formula; space group; system; method; remark; result
cubic Y2O3; Ia-3; Sc on Y's site, charge +1, spin 1/2, on the Y site with 6 O at a mean 2.28 Å, about C1 symmetry, nucleus: Y with 6 O at 2.22 to 2.34 Å, 2.34 Å from the atom with the most spin; DD-PBE0 on HSE06 geometries; -; Voronoi atomic spin population ρ -0.011 electrons
α-Al₂O₃; No. 167; F–Ge defect pair (F_O–Ge_Al), charge -1, spin 1/2, about C1 symmetry, nucleus: F with 3 Al at 1.80 to 2.02 Å, part of the defect, 2.24 Å from the atom with the most spin; PBEsol on HSE06 geometries; this charge is never the stable one; Voronoi atomic spin population ρ 0.023 electrons
A-La₂O₃; -; Sr–Y defect pair (Sr_La–Y_La), charge 0, spin 1/2, about C1 symmetry, nucleus: La with 7 O at 2.37 to 2.76 Å, 4.42 Å from the atom with the most spin; hybrid DFT (HSE06); a lower, rearranged state exists; "Voronoi atomic spin population ρ 0.001 electrons; PAW-sphere p spin population of the atom 0.002 electrons; d-projected spin magnetization within the atom's PAW sphere -0.001 electrons; Nf↑ − Nf↓ in the atom's PAW sphere 0.001 electrons"
4H-SiC; P63mc; S on C's site next to a vacancy of Si, 4H polytype, charge -1, spin 1/2, on the hexagonal site of C and the quasi-cubic site of Si, about C1 symmetry, nucleus: C with 3 Si at 1.84 to 1.85 Å, with the most spin; r²SCAN on HSE06 geometries; -; Voronoi atomic spin population ρ 0.697 electrons
alpha-quartz SiO₂; -; C–Na defect pair (C_O–Naᵢ), charge 0, spin 1/2, about C1 symmetry, nucleus: C with 3 Si at 1.82 to 1.85 Å, part of the defect and with the most spin; r²SCAN on HSE06 geometries; -; Voronoi atomic spin population ρ 0.814 electrons
ordered Hf₀.₅Zr₀.₅O₂; No. 7; Sc–H defect pair (Sc_Hf–Hᵢ), polar orthorhombic phase, Hf and Zr in alternate (001) planes, charge -1, spin 1/2, about C1 symmetry, nucleus: Zr with 7 O at 2.05 to 2.25 Å, 3.54 Å from the atom with the most spin; DD-PBE0 on HSE06 geometries; this charge is never the stable one; Voronoi atomic spin population ρ 0.018 electrons
Si2N2O; Cmc21; Mn on Si's site, charge -2, spin 5/2, about C1 symmetry, nucleus: Si with 1 O at 1.64 Å and 3 N at 1.64 to 1.75 Å, 3.21 Å from the atom with the most spin; r²SCAN on HSE06 geometries; -; Voronoi atomic spin population ρ 0.014 electrons
o-HfO₂; No. 29; Sc–H defect pair (Sc_Hf–Hᵢ), charge -1, spin 1/2, about C1 symmetry, nucleus: Hf with 7 O at 2.05 to 2.30 Å and 1 H at 2.32 Å, 2.32 Å from the atom with the most spin; DD-PBE0 on HSE06 geometries; "this charge is never the stable one; the electron may be partly the host's own"; Voronoi atomic spin population ρ 0.097 electrons
periclase (MgO); -; Zn at the Mg position (Zn_Mg), charge +1, spin 1/2, about D2h symmetry, nucleus: Zn with 6 O at 2.02 to 2.13 Å, part of the defect, 2.02 Å from the atom with the most spin; r²SCAN on HSE06 geometries; -; Voronoi atomic spin population ρ 0.122 electrons
zinc-blende GaP; No. 216; Cd–Zn defect pair (Cd_Ga–Zn_Ga), charge -1, spin 1/2, about Cs symmetry, nucleus: P with 2 Ga at 2.31 Å, 1 Zn at 2.36 Å and 1 Cd at 2.55 Å, with the most spin; DD-PBE0 on HSE06 geometries; -; Voronoi atomic spin population ρ 0.261 electrons
baddeleyite (ZrO₂); -; Hf–Mg defect pair (Hf_Zr–Mg_Zr), charge -1, spin 1/2, about C1 symmetry, nucleus: O with 1 Hf at 2.05 Å and 2 Zr at 2.08 to 2.21 Å, 2.68 Å from the atom with the most spin; r²SCAN on HSE06 geometries; this charge is never the stable one; Voronoi atomic spin population ρ 0.071 electrons
zinc-blende Si₀.₅Ge₀.₅; -; Ir at the Si position (Ir_Si), an ordered alloy, charge 0, spin 1/2, about C3v symmetry, nucleus: Si with 4 Ge at 2.40 Å, 7.93 Å from the atom with the most spin, mean of 3 alike; DD-PBE0 on HSE06 geometries; -; Voronoi atomic spin population ρ 0.009 electrons
ZrSiO4; I41/amd; vacancy of Zr, charge -1, spin 1/2, about C1 symmetry, nucleus: Si with 4 O at 1.58 to 1.66 Å, 3.25 Å from the atom with the most spin; r²SCAN on HSE06 geometries; "this charge is never the stable one; the state is in doubt"; Voronoi atomic spin population ρ -0.001 electrons
diamond cubic Si; -; Au–S defect pair (Au_Si–S_Si), charge +1, spin 1, about C3v symmetry, nucleus: Si with 4 Si at 2.35 to 2.36 Å, 5.93 Å from the atom with the most spin, mean of 6 alike; r²SCAN on HSE06 geometries; the ground state is unsure; Voronoi atomic spin population ρ 0.036 electrons
rutile SnO₂; No. 136; Pt at the Sn position (Pt_Sn), charge +1, spin 1/2, about D2h symmetry, nucleus: Sn with 6 O at 2.06 to 2.11 Å, 3.73 Å from the atom with the most spin, mean of 4 alike; PBEsol on HSE06 geometries; -; Voronoi atomic spin population ρ 0.000 electrons
β-Ga2O3; C2/m; Si on Ga's site next to Zn on Ga's site, charge +1, spin 1/2, on the Ga site with 4 O at a mean 1.84 Å and the Ga site with 4 O at a mean 1.84 Å, about C1 symmetry, nucleus: Ga with 4 O at 1.82 to 1.87 Å, 3.26 Å from the atom with the most spin; DD-PBE0 on HSE06 geometries; -; Voronoi atomic spin population ρ -0.002 electrons
wurtzite GaN; No. 186; Pt at an interstitial site (Ptᵢ), charge +3, spin 1/2, about C1 symmetry, nucleus: Pt with 6 N at 2.05 to 2.40 Å and 4 Ga at 2.40 to 2.71 Å, part of the defect and with the most spin; r²SCAN on HSE06 geometries; this charge is never the stable one; Voronoi atomic spin population ρ 0.452 electrons
zinc-blende GaAs; F-43m; N on As's site next to Sn on Ga's site, charge 0, spin 1/2, about C3v symmetry, nucleus: Ga with 1 N at 2.03 Å and 3 As at 2.47 to 2.52 Å, 2.03 Å from the atom with the most spin, mean of 3 alike; hybrid DFT (HSE06); -; "Voronoi atomic spin population ρ 0.018 electrons; PAW-sphere s spin population of the atom 0.002 electrons; PAW-sphere p spin population of the atom 0.007 electrons; d-projected spin magnetization within the atom's PAW sphere 0.001 electrons"
zircon-type HfSiO₄; -; F–Ti defect pair (F_O–Ti_Hf), charge 0, spin 1/2, about Cs symmetry, nucleus: Si with 4 O at 1.62 to 1.63 Å, 3.45 Å from the atom with the most spin; r²SCAN on HSE06 geometries; -; Voronoi atomic spin population ρ 0.002 electrons
β-Si3N4; P63/m; vanadium (V, which isn't a vacancy) on Si's site, charge -1, spin 1, about Cs symmetry, nucleus: Si with 4 N at 1.68 to 1.74 Å, 3.07 Å from the atom with the most spin; hybrid DFT (HSE06); -; "Voronoi atomic spin population ρ 0.006 electrons; PAW-sphere s spin population of the atom 0.002 electrons; PAW-sphere p spin population of the atom 0.003 electrons; d-projected spin magnetization within the atom's PAW sphere 0.001 electrons"
zinc-blende InP; F-43m; C on P's site next to C on P's site, charge +1, spin 1/2, about Cs symmetry, nucleus: In with 3 P at 2.55 to 2.60 Å, with the most spin, mean of 2 alike; hybrid DFT (HSE06); this charge is never the stable one; "Voronoi atomic spin population ρ 0.179 electrons; PAW-sphere s spin population of the atom 0.040 electrons; PAW-sphere p spin population of the atom 0.087 electrons; d-projected spin magnetization within the atom's PAW sphere 0.005 electrons"